Crystal	Symmetry	System	Functional	Remark	Isotropic ¹¹⁹Sn hyperfine coupling a [MHz]	Axial ¹¹⁹Sn hyperfine coupling b (A∥ = a + 2b) [MHz]
cassiterite (tin dioxide)	-	oxygen vacancy (V_O), charge +1, spin 1/2, about C2v symmetry, nucleus: Sn with 6 O at 2.05 to 2.09 Å, 4.82 Å from the atom with the most spin, mean of 4 alike	r²SCAN on HSE06 geometries	the isotropic part lacks core polarization	-161	-0.61
quartz (silica)	#154	tin-on-silicon substitution (Sn_Si), charge -1, spin 1/2, about C1 symmetry, nucleus: Sn with 4 O at 1.98 to 2.07 Å, part of the defect and with the most spin	HSE	a lower, rearranged state exists; the isotropic part lacks core polarization	-14667	-178
diamond cubic silicon	#227	pair made of substitutional gallium and substitutional tin (Ga_Si–Sn_Si), charge 0, spin 1/2, about C3v symmetry, nucleus: Sn with 3 Si at 2.53 Å and 1 Ga at 2.66 Å, part of the defect and with the most spin	r²SCAN on HSE06 geometries	probably depends on the cell's size; the isotropic part lacks core polarization	-105	-174